First-principles data

Formula, Case, Method, Remark, Result
an extra Au atom in fluorosilicate glass (SiOF) with 7% F, "charge 0, mean over cells' lowest sites", r2SCAN, this method missed its lab check; the glass is a bond-switching model, "d_min(Au–X), X = any neighbouring atom 3.09 Å"
(110) surface of silicon with every outermost atom terminated by a single fluorine atom, "etch step (*Si)(*SiF)2SiF + Cl2(g) → (*Si)(*SiF)SiClF + *SiClF (Cl2 breaking the Si-Si chain bond), supercell cross-section 1.25 nm²", r2SCAN+rVV10, not checked against measurements; other bonds change too, energy of reaction from isolated reactants to product at the most favorable site sampled -2.24 eV